Simulation summary

Q: What does PBEsol+D3 give for α-quartz silica (0001) (#154) (thickness t = 10.9 Å)?
A: The valence band maximum below the vacuum level is 8.4 eV.
In the lab, SiO2 (amorphous) shows an ionisation energy of 9.4 eV.

Q: What does PBEsol give for a neutral tin antisite on the germanium site (next to 4 Si) in SnSi2CGe2 (#156) (supercell of 24 atoms)?
A: The calculated energy gap between occupied and unoccupied states is 0.000 eV.

Task: estimate the LDA result for Ba6SiGeO10 (#121) (remark: doubtful: it includes the strain energy of another functional's geometry).
Answer: mixing energy relative to Ba3GeO5 and Ba3SiO5 in the I4/mcm structure 2.349 meV atom⁻¹

Task: estimate the PBE+D3(BJ) result for a neutral silicon vacancy defect (site 2 of 2) in Si2CGe (#26) (relative to the pure elements, supercell of 32 atoms) (remark: doubtful: it includes the strain energy of another functional's geometry).
Answer: ΔE_f 1.3 eV

Task: estimate the HSEsol result for ordered PbTe0.5S0.5 (11-20) (#166) (thickness t = 4.4 Å).
Answer: E_vac − E_CBM 3.2 eV

Task: estimate the PBE+D3(BJ) result for an isolated sheet of tetradymite-type Sb2SeTe2 (number of layers: 3) (remark: doubtful: the gap is so narrow that the bands may be inverted).
Answer: effective mass of electrons 0.09 m0

Q: What does LDA give for an isolated sheet of BiSbTe3 (#160) (number of layers: 2)?
A: The calculated E_g (direct) is 0.432 eV.

Task: estimate the WC result for a neutral oxygen vacancy defect (next to 1 Pb and 2 Ti) in Ti3PbO8 (#65) (relative to the pure elements, supercell of 24 atoms).
Answer: ΔE_f 1.3 eV